crystal, symmetry, case, theory, remark, result
delta-Al₃Ni₂, -, "substitutional Ru on the Ni site, site fraction 1/12", AM05, doubtful: it includes the strain energy of another functional's geometry, substitution energy 0.67 eV
Pd7Cu4Ga, P-3m1, -, GGA-PBEsol, "doubtful: the average over energy may be far from the value at the Fermi level itself, and can even change the other way", density of states within about 0.4 eV of the Fermi level 0.673 states/eV per atom